1. CrMgO<sub>3</sub> [R-3, no. 148]: PBEsol (remark: without LO-TO splitting) highest phonon wavenumber at q = 0 (without LO–TO splitting) 656 cm-1
2. RhPtNi2 [I-4m2]: MACE-MPA-0 (machine-learned potential) (remark: without LO-TO splitting) highest phonon wavenumber at q = 0 (without LO–TO splitting) 212 cm-1
3. Nb7Fe6 [R-3m]: MACE-MPA-0 (machine-learned potential) (remark: without LO-TO splitting) highest phonon wavenumber at q = 0 (without LO–TO splitting) 275 cm-1
4. Au<sub>2</sub>BiInSn [C2/m, no. 12]: r2SCAN (remark: without LO-TO splitting) highest phonon wavenumber at q = 0 (without LO–TO splitting) 153 cm-1
5. NbZn<sub>5</sub>Zr<sub>4</sub> [P4/mmm, no. 123]: PBEsol (remark: without LO-TO splitting) highest phonon wavenumber at q = 0 (without LO–TO splitting) 215 cm-1
6. La<sub>2</sub>O<sub>5</sub>Se<sub>2</sub>Ta<sub>2</sub> [I4/mmm, no. 139]: MACE-MPA-0 (machine-learned potential) (remark: without LO-TO splitting) highest phonon wavenumber at q = 0 (without LO–TO splitting) 585 cm-1
7. Rh<sub>4</sub>Sc<sub>3</sub>Zn [R-3m, no. 166]: PBEsol (remark: without LO-TO splitting) highest phonon wavenumber at q = 0 (without LO–TO splitting) 275 cm-1
8. Po<sub>3</sub>Ra<sub>2</sub>Sr [P-3m1, no. 164]: r2SCAN (remark: without LO-TO splitting) highest phonon wavenumber at q = 0 (without LO–TO splitting) 121 cm-1
9. ScNiAlN [P4/nmm]: PET-OMat-S (machine-learned potential) (remark: without LO-TO splitting) highest phonon wavenumber at q = 0 (without LO–TO splitting) 673 cm-1
10. Ba<sub>2</sub>S<sub>2</sub>Se<sub>2</sub>Ta [I4/mmm, no. 139]: PET-MAD-S 1.6 (machine-learned potential) (remark: without LO-TO splitting) highest phonon wavenumber at q = 0 (without LO–TO splitting) 349 cm-1
11. AsBBaIr<sub>2</sub> [I4mm, no. 107]: PET-OMAD-S (machine-learned potential) (remark: without LO-TO splitting) highest phonon wavenumber at q = 0 (without LO–TO splitting) 514 cm-1
12. Ba<sub>3</sub>Bi<sub>4</sub>Sc<sub>2</sub> [C2/m, no. 12]: r2SCAN (remark: without LO-TO splitting) highest phonon wavenumber at q = 0 (without LO–TO splitting) 246 cm-1
13. In2Al2PSb3 [Cm]: PET-MAD-S 1.6 (machine-learned potential) (remark: without LO-TO splitting) highest phonon wavenumber at q = 0 (without LO–TO splitting) 378 cm-1
14. Cl<sub>2</sub>FRb [Cm, no. 8]: PET-MAD-S 1.6 (machine-learned potential) (remark: without LO-TO splitting) highest phonon wavenumber at q = 0 (without LO–TO splitting) 365 cm-1
15. Ba2Cu2BiS5 [C2/m]: PBEsol (remark: without LO-TO splitting) highest phonon wavenumber at q = 0 (without LO–TO splitting) 347 cm-1
16. Pt7Ag5 [P2/m]: PET-OMAD-S (machine-learned potential) (remark: without LO-TO splitting) highest phonon wavenumber at q = 0 (without LO–TO splitting) 196 cm-1
17. AsB<sub>2</sub>InP<sub>2</sub> [P3m1, no. 156]: PET-OMAD-S (machine-learned potential) (remark: without LO-TO splitting) highest phonon wavenumber at q = 0 (without LO–TO splitting) 713 cm-1
18. FeNi<sub>5</sub> [Pmmm, no. 47]: PET-OMat-S (machine-learned potential) (remark: without LO-TO splitting) highest phonon wavenumber at q = 0 (without LO–TO splitting) 283 cm-1
19. CoPtNi3 [R3m]: EAM (force field) (remark: without LO-TO splitting) highest phonon wavenumber at q = 0 (without LO–TO splitting) 302 cm-1
20. Hf<sub>2</sub>InPt<sub>2</sub>Sb [I-42d, no. 122]: PET-OMat-S+D3(BJ) (machine-learned potential) (remark: without LO-TO splitting) highest phonon wavenumber at q = 0 (without LO–TO splitting) 196 cm-1
21. Bi<sub>2</sub>CdK<sub>4</sub> [R-3m, no. 166]: PET-MAD-S 1.6 (machine-learned potential) (remark: without LO-TO splitting) highest phonon wavenumber at q = 0 (without LO–TO splitting) 197 cm-1
22. Cs2TiClBr5 [I4mm]: PBEsol (remark: without LO-TO splitting) highest phonon wavenumber at q = 0 (without LO–TO splitting) 315 cm-1
23. AgPdZn<sub>2</sub> [Fm-3m, no. 225]: PBEsol (remark: without LO-TO splitting) highest phonon wavenumber at q = 0 (without LO–TO splitting) 180 cm-1
24. Au<sub>4</sub>PtSc<sub>5</sub> [P4/mmm, no. 123]: PET-OMat-S (machine-learned potential) (remark: without LO-TO splitting) highest phonon wavenumber at q = 0 (without LO–TO splitting) 243 cm-1
25. Ti5Ni7 [P-3m1]: PET-OMat-S (machine-learned potential) (remark: without LO-TO splitting) highest phonon wavenumber at q = 0 (without LO–TO splitting) 378 cm-1
26. F<sub>6</sub>NbZn [P312, no. 149]: SevenNet-0 (machine-learned potential) (remark: without LO-TO splitting) highest phonon wavenumber at q = 0 (without LO–TO splitting) 514 cm-1
27. Al<sub>2</sub>Ga<sub>3</sub>P<sub>3</sub>Sb<sub>2</sub> [Imm2, no. 44]: SevenNet-0 (machine-learned potential) (remark: without LO-TO splitting) highest phonon wavenumber at q = 0 (without LO–TO splitting) 399 cm-1
28. Br<sub>3</sub>CsPd [C2/c, no. 15]: PET-OMAD-S (machine-learned potential) (remark: without LO-TO splitting) highest phonon wavenumber at q = 0 (without LO–TO splitting) 260 cm-1
29. Mo<sub>2</sub>Nb<sub>3</sub>W<sub>3</sub> [Immm, no. 71]: PET-OMat-S (machine-learned potential) (remark: without LO-TO splitting) highest phonon wavenumber at q = 0 (without LO–TO splitting) 266 cm-1
30. VCoNi2Si5 [Imm2]: PBEsol (remark: without LO-TO splitting) highest phonon wavenumber at q = 0 (without LO–TO splitting) 419 cm-1
31. Bi<sub>2</sub>HfMgNi<sub>2</sub> [I-42d, no. 122]: r2SCAN (remark: without LO-TO splitting) highest phonon wavenumber at q = 0 (without LO–TO splitting) 234 cm-1
32. CaPPt [P2<sub>1</sub>3, no. 198]: PBEsol (remark: without LO-TO splitting) highest phonon wavenumber at q = 0 (without LO–TO splitting) 389 cm-1